Computed values

Formula, Symmetry, System, Theory, "m_Fe, lowest-energy state [Bohr magnetons]"
AlN2Ti, "I41/amd, tetragonal", "Fe_i diffusion, an ordered alloy", RPBE on r2SCAN geometries, 0.27